InAl3As4 in P-43m, Pb on Al's site, an ordered alloy by r2SCAN → distance from the Pb atom to its nearest neighbour, As (charge -1) 2.83 Å, displacement of the Pb atom from the lattice site (charge -1) 0.18 Å